Computed values

optB88-vdW//r²SCAN+rVV10 predicts that the reaction O-H* + HfCpCl3 → O-HfCl3* + CpH (HfCpCl3 = trichloro(cyclopentadienyl)hafnium) on amorphous SiO2 with 4.1 OH/nm² (slab cell with a surface area of 1.45 nm²) (remark: r2SCAN+rVV10 missed its lab check on barriers; one patch of a glass that a learned potential made; the reference surface relaxed to a lower form; the slab has a lower form) has a ΔETS (vs. separated reactants) of -0.08 eV.